Computed values

harmonic transition-state theory on RPBE//rev-vdW-DF2 predicts that the reaction Ru(CH2CHCHCH2)(PhEt)* → Ru(CH2CHCHCH)(PhEt)* + H* on Ru(0001) precovered with 3.8 NH per nm² (1.59 nm² cell, PhEt: ethylbenzene) (remark: may be too fast, as any rise to the separated fragments isn't counted) has a log10 of the reactive sticking probability at 300 °C, assuming no blocking by the layer of -19.0.

harmonic transition-state theory on optB88-vdW//rev-vdW-DF2 predicts that the loss of one Br atom from adsorbed MoBr4 to the Mo(110) surface, leaving MoBr3* and Br*, at an iodine precoverage of 5.3 atoms per nm² (lateral cell area: 1.12 nm²) (remark: the same calculation in rev-vdW-DF2 missed its lab check on clean surfaces' barriers; the barrier may be too high, as the path starts above the reactants' lowest state; the layer rearranges into a higher form than its reference, and a lower one may exist; the barrier may be too low, as DFT didn't follow the whole path) has a log10 of the reactive sticking probability at 300 °C, assuming no blocking by the layer of 0.0.

harmonic transition-state theory on r2SCAN+rVV10//rev-vdW-DF2 predicts that the reaction SiCl4* → SiCl3* + Cl* on Si-terminated tetragonal MoSi2(112) precovered with 7.3 N per nm² (1.24 nm² cell) (remark: the same calculation in rev-vdW-DF2 missed its lab check on clean surfaces' barriers; the layer has a lower arrangement that the search missed; the surface itself rearranges; may include a further rebuilding of the surface) has a log10 of the reactive sticking probability at 300 °C, assuming no blocking by the layer of -7.2.

harmonic transition-state theory on rev-vdW-DF2 gives the reaction Rh(cod)(Cp)* → Rh(cod)* + (Cp)* on Rh(111) precovered with 5.1 O per nm² (1.57 nm² cell, cod: 1,5-cyclooctadiene) (remark: this method missed its lab check on clean surfaces' barriers; any barrier to entering the layer is left out; the saddle is mainly another motion than the bond's breaking; may be too fast, as any rise to the separated fragments isn't counted) a log10 of the reactive sticking probability at 300 °C, assuming no blocking by the layer of 0.0.

harmonic transition-state theory on r2SCAN+rVV10//rev-vdW-DF2 predicts that the reaction Cu(dmap)2* → Cu(CH3N(CH3)CH2C(CH3)O)(dmap)* + H* on Al-terminated θ-CuAl2(001) precovered with 21.9 Cu per nm² (1.83 nm² cell, dmap: 1-dimethylamino-2-propoxide) (remark: the same calculation in rev-vdW-DF2 missed its lab check on clean surfaces' barriers; the layer has a lower arrangement that the search missed; the barrier may be far too high, as the path may not begin at the reactant's lowest pose; the surface itself rearranges; the layer rearranges into a lower form than its reference; the layer is metastable; may be too fast, as any rise to the separated fragments isn't counted) has a log10 of the reaction probability per incident gas molecule at 300 °C of 0.0.

harmonic transition-state theory on optB88-vdW//rev-vdW-DF2 gives the reaction iPr-dad* → CH3CH(CH3)NCHCHNC(CH3)CH3* + H* on Ni/Si-terminated NiSi(111) (iPr-dad: 1,4-diisopropyl-1,4-diazabutadiene) (remark: the same calculation in rev-vdW-DF2 missed its lab check on barriers) a log10 of the reaction probability per incident gas molecule at 300 °C of 0.0.

harmonic transition-state theory on RPBE//rev-vdW-DF2 predicts that O-O bond scission in adsorbed O2 to give 2 O* on Ir(111) precovered by 5.8 O nm⁻² (lateral cell area: 1.03 nm²) (remark: any barrier to entering the layer is left out) has a log10 of the reactive sticking probability at 300 °C, assuming no blocking by the layer of -1.7.